crystal  space group  functional  computed minimum direct energy gap [eV]
KNa3Cu2P2  Pm  DFT (r2SCAN)  1.20